## Ba(SCN)2 (space group C2/c)
r2SCAN results
c_v at 298 K: 0.518 J/g·K